an extra Mn atom in amorphous InGaZnO4, Fermi level at mid-gap by PBEsol on r²SCAN geometries (remark: not checked against measurements; a learned potential made the glass) -> ground-state charge state 4 e